compound & space group & case & theory & remark & result \\
\hline
Hf4TiMoSi4 & P4/m & - & vdW-DF-C09 & - & electronic density of states near the Fermi level (within about 0.4 eV) 0.526 states/eV per atom \\
tantalum indium boride (Ta$_{3}$InB$_{2}$) & P6$_{3}$/mmc, #194 & neutral missing tantalum atom (v$_\text{Ta}$) (6-fold site), calculated in a cell of 36 atoms & r2SCAN meta-GGA & - & electronic density of states near the Fermi level (within about 0.4 eV) 0.352 states/eV per atom \\
ScNiGa & Imma & - & AM05 & - & electronic density of states near the Fermi level (within about 0.4 eV) 0.754 states/eV per atom \\
Cu$_{2}$GeS$_{3}$ & Imm2, #44 & molybdenum dopant on a copper site (Mo$_\text{Cu}$), on 1 of 10 sublattice sites & HSE06 hybrid DFT & - & electronic density of states near the Fermi level (within about 0.4 eV) 0.095 states/eV per atom \\
Fe$_{9}$PtNi$_{2}$ intermetallic & P4/mmm, #123 & neutral missing iron atom (v$_\text{Fe}$) (next to 9 Fe, 2 Ni and 2 Pt), calculated in a cell of 24 atoms & r2SCAN meta-GGA & - & electronic density of states near the Fermi level (within about 0.4 eV) 0.692 states/eV per atom; spin polarisation in the vicinity of the Fermi level -61.68 %; net spin magnetic moment per cell 51.83 μB; largest on-site spin moment 2.968 μB \\
UAu$_{2}$Sn intermetallic & R$\bar{3}$m, #166 & - & DFT (PBEsol) & - & electronic density of states near the Fermi level (within about 0.4 eV) 1.726 states/eV per atom; largest on-site spin moment 2.028 μB \\
MgIn$_{2}$ intermetallic & I4/mmm, #139 & - & DFT-LDA & - & electronic density of states near the Fermi level (within about 0.4 eV) 0.424 states/eV per atom \\
TiTaMoRu intermetallic & F$\bar{4}$3m, #216 & tungsten dopant on a molybdenum site (W$_\text{Mo}$), on 1 of 8 sublattice sites & r2SCAN meta-GGA & - & electronic density of states near the Fermi level (within about 0.4 eV) 0.653 states/eV per atom \\
CaMgIn intermetallic & Pnma, #62 & neutral missing calcium atom (v$_\text{Ca}$), calculated in a cell of 24 atoms & r2SCAN meta-GGA & - & electronic density of states near the Fermi level (within about 0.4 eV) 0.583 states/eV per atom \\
Zr$_{4}$Nb$_{4}$Ni intermetallic & I4/mmm, #139 & - & AM05 & - & electronic density of states near the Fermi level (within about 0.4 eV) 1.288 states/eV per atom \\
MgFeIr$_{2}$ intermetallic & P4/mmm, #123 & neutral iron-on-iridium antisite defect (Fe$_\text{Ir}$), calculated in a cell of 32 atoms & DFT-LDA & - & electronic density of states near the Fermi level (within about 0.4 eV) 0.934 states/eV per atom; spin polarisation in the vicinity of the Fermi level -1.20 %; net spin magnetic moment per cell 1.808 μB; largest on-site spin moment 2.202 μB \\
IrNiGe2Si2 & R-3m & As substituting for Ge, 1 in 8 & DFT (PBEsol) & - & electronic density of states near the Fermi level (within about 0.4 eV) 0.309 states/eV per atom \\
Hf$_{3}$Zr$_{3}$VBi$_{2}$ intermetallic & P31m, #157 & titanium dopant on a zirconium site (Ti$_\text{Zr}$), on 1 of 9 sublattice sites & HSE06 hybrid DFT & doubtful: the cells may differ in a second way, such as a distortion that only some of them made, so their differences needn't come from the stated change & electronic density of states near the Fermi level (within about 0.4 eV) 0.493 states/eV per atom \\
PdCo3SiGe3 & Cm & Pt substituting for Pd, 1 in 4 & r²SCAN+rVV10 & - & electronic density of states near the Fermi level (within about 0.4 eV) 0.508 states/eV per atom \\
hafnium zirconium titanium nitride (HfZrTi$_{4}$N$_{6}$) & P3m1, #156 & carbon dopant on a nitrogen site (C$_\text{N}$) (site 2 of 6), on 1 of 24 sublattice sites & HISS & - & electronic density of states near the Fermi level (within about 0.4 eV) 0.289 states/eV per atom \\
platinum nickel selenide (Pt$_{3}$NiSe$_{8}$) & R$\bar{3}$m, #166 & phosphorus dopant on a selenium site (P$_\text{Se}$) (next to 3 Pt), on 1 of 32 sublattice sites & r2SCAN meta-GGA & - & electronic density of states near the Fermi level (within about 0.4 eV) 0.230 states/eV per atom \\
TaNb$_{4}$Ga$_{3}$ intermetallic & C2/c, #15 & - & DFT (PBEsol) & - & electronic density of states near the Fermi level (within about 0.4 eV) 0.668 states/eV per atom \\
Ca2HfZrSb4 & P2/m & Bi substituting for Sb (next to 3 Ca, 1 Hf and 2 Zr), 1 in 16 & vdW-DF-cx & - & electronic density of states near the Fermi level (within about 0.4 eV) 0.280 states/eV per atom \\
Sn5SiGe6 & P1 & Pb substituting for Sn (next to 3 Ge and 1 Sn), 1 in 10 & HSE12s & - & electronic density of states near the Fermi level (within about 0.4 eV) 0.057 states/eV per atom \\
Sb$_{3}$Se$_{4}$ & R$\bar{3}$m, #166 & phosphorus dopant on a selenium site (P$_\text{Se}$) (3-fold site), on 1 of 16 sublattice sites & rVV10 & - & electronic density of states near the Fermi level (within about 0.4 eV) 0.394 states/eV per atom \\
Co$_{3}$Ni$_{3}$Cu$_{4}$ intermetallic & P3m1, #156 & zinc dopant on a nickel site (Zn$_\text{Ni}$) (next to 6 Co and 6 Ni), doped with 11.1% zinc & r2SCAN meta-GGA & - & electronic density of states near the Fermi level (within about 0.4 eV) 0.708 states/eV per atom; spin polarisation in the vicinity of the Fermi level -52.58 %; net spin magnetic moment per cell 20.24 μB; largest on-site spin moment 1.981 μB \\
Ti$_{2}$Ir$_{13}$Rh intermetallic & Amm2, #38 & dopants far apart & DFT (PBEsol) & - & electronic density of states near the Fermi level (within about 0.4 eV) 0.770 states/eV per atom; energy of the pair relative to the two isolated defects 0.081 eV \\
ZnGaSnSb3 & Imm2 & neutral Sn-on-Ga antisite, 30-atom cell & HSEsol & doubtful & electronic density of states near the Fermi level (within about 0.4 eV) 0.140 states/eV per atom \\
TaNbC2 & R3m & - & AM05 & - & electronic density of states near the Fermi level (within about 0.4 eV) 0.347 states/eV per atom \\
RhNiZn$_{2}$ intermetallic & P4/mmm, #123 & - & HSE12s & - & electronic density of states near the Fermi level (within about 0.4 eV) 0.249 states/eV per atom \\
ScCuPb & P-62m & - & vdW-DF & - & electronic density of states near the Fermi level (within about 0.4 eV) 0.314 states/eV per atom \\
niobium tungsten carbide (Nb$_{5}$WC$_{3}$) & P3m1, #156 & vanadium dopant on a tungsten site, on 1 of 4 sublattice sites & DFT (PBEsol) & - & electronic density of states near the Fermi level (within about 0.4 eV) 0.466 states/eV per atom \\
Ir$_{2}$BaBP & I4mm, #107 & - & HSE12 & - & electronic density of states near the Fermi level (within about 0.4 eV) 0.175 states/eV per atom \\
Ti2IrPdCu2Al2 & P-4m2 & Fe substituting for Pd, 1 in 4 & r²SCAN+rVV10 & - & electronic density of states near the Fermi level (within about 0.4 eV) 0.554 states/eV per atom \\
Pt5Sn & Cmmm & neutral Pt vacancy (site 2 of 3), 36-atom cell & HSE03 & - & electronic density of states near the Fermi level (within about 0.4 eV) 0.607 states/eV per atom \\
Cu$_{3}$AlPt$_{2}$TaTi & Pmm2, #25 & - & r2SCAN meta-GGA & - & electronic density of states near the Fermi level (within about 0.4 eV) 0.562 states/eV per atom \\
Ti8C3N2 & C2/m & Bi substituting for Ti (next to 3 C and 1 N), 1 in 16 & r2SCAN meta-GGA & - & electronic density of states near the Fermi level (within about 0.4 eV) 0.512 states/eV per atom \\